Simulation summary

According to DD-RSH-CAM with spin-orbit coupling, chalcopyrite BeSiAs2 has a computed energy band gap of 1.58 eV.